r2SCAN+U run on MoErSr2O6 (space group P21/c, #14) finished: Bader partial charge averaged over Sr sites = 1.62 e, Bader partial charge averaged over Er sites = 2.15 e, Bader partial charge averaged over Mo sites = 2.67 e, Bader partial charge averaged over O sites = -1.34 e
r2SCAN meta-GGA run on SnInCu (space group F-43m, #216) finished: Bader partial charge averaged over Cu sites = -0.37 e, Bader partial charge averaged over In sites = 0.33 e, Bader partial charge averaged over Sn sites = 0.04 e
r2SCAN+rVV10 run on ordered Hg0.5Cd0.5I2 (space group P-4m2, #115) finished: Bader partial charge averaged over Hg sites = 0.45 e, Bader partial charge averaged over Cd sites = 0.82 e, Bader partial charge averaged over I sites = -0.32 e
r2SCAN+U run on MnZnF6 (space group P-31c, #163) finished: Bader partial charge averaged over Zn sites = 1.59 e, Bader partial charge averaged over Mn sites = 2.29 e, Bader partial charge averaged over F sites = -0.65 e
r2SCAN+rVV10 run on Rb3KU2Te6 (space group C2/m) finished: Bader partial charge averaged over Rb sites = 0.78 e, Bader partial charge averaged over K sites = 0.78 e, Bader partial charge averaged over U sites = 1.81 e, Bader partial charge averaged over Te sites = -1.12 e
r2SCAN meta-GGA run on Al2CuIr2Ti2Mg (space group P-4m2, #115) finished: Bader partial charge averaged over Mg sites = 1.56 e, Bader partial charge averaged over Ti sites = 1.38 e, Bader partial charge averaged over Ir sites = -3.56 e, Bader partial charge averaged over Cu sites = -0.49 e, Bader partial charge averaged over Al sites = 1.64 e
r2SCAN meta-GGA run on Ca4PNSe (space group Cmcm, #63) finished: Bader partial charge averaged over Ca sites = 1.43 e, Bader partial charge averaged over P sites = -2.13 e, Bader partial charge averaged over N sites = -2.01 e, Bader partial charge averaged over Se sites = -1.58 e
r2SCAN meta-GGA run on ZrLaS3 (space group Cmcm, #63) finished: Bader partial charge averaged over La sites = 1.85 e, Bader partial charge averaged over Zr sites = 2.01 e, Bader partial charge averaged over S sites = -1.29 e
r2SCAN meta-GGA run on Zn10Ni2Sc (space group Cmcm, #63) finished: Bader partial charge averaged over Sc sites = 1.57 e, Bader partial charge averaged over Ni sites = -0.50 e, Bader partial charge averaged over Zn sites = -0.06 e
r2SCAN meta-GGA run on MgAuGa (space group F-43m) finished: Bader partial charge averaged over Mg sites = 1.59 e, Bader partial charge averaged over Au sites = -1.81 e, Bader partial charge averaged over Ga sites = 0.21 e
r2SCAN meta-GGA run on Bi3Sc5S (space group P63/mcm, #193) finished: Bader partial charge averaged over Sc sites = 1.39 e, Bader partial charge averaged over Bi sites = -1.81 e, Bader partial charge averaged over S sites = -1.53 e
r2SCAN meta-GGA run on Pt4Ni4Co5 (space group I4/m, #87) finished: Bader partial charge averaged over Co sites = 0.39 e, Bader partial charge averaged over Ni sites = 0.18 e, Bader partial charge averaged over Pt sites = -0.67 e
r2SCAN meta-GGA run on K2ReH9 (space group P-62m) finished: Bader partial charge averaged over K sites = 0.85 e, Bader partial charge averaged over Re sites = 1.23 e, Bader partial charge averaged over H sites = -0.33 e
r2SCAN meta-GGA run on beta-B2O3 (space group Cmc21) finished: Bader partial charge averaged over B sites = 2.45 e, Bader partial charge averaged over O sites = -1.63 e
r2SCAN+rVV10 run on ordered Hg0.5Cd0.5Se (space group Cm, #8) finished: Bader partial charge averaged over Hg sites = 0.44 e, Bader partial charge averaged over Cd sites = 0.81 e, Bader partial charge averaged over Se sites = -0.62 e
r2SCAN meta-GGA run on Pt2HfAl (space group P63/mmc) finished: Bader partial charge averaged over Pt sites = -2.00 e, Bader partial charge averaged over Hf sites = 1.96 e, Bader partial charge averaged over Al sites = 2.04 e